Task: estimate the WC result for AlScIn2N4 [R-3m, rhombohedral].
Answer: calculated energy gap 1.6 eV

Q: What does hybrid DFT (HSE06) give for Sc2O [P-3m1, trigonal]?
A: The calculated energy gap is 0.0 eV.

Q: What does r2SCAN+SOC give for YSc5N6 [P-3m1, trigonal]?
A: The volume per atom is 12 Å^3/atom.

Task: estimate the DFT-PBEsol result for Ga4GeO4 [I-4] (remark: doubtful).
Answer: static dielectric constant ε0 12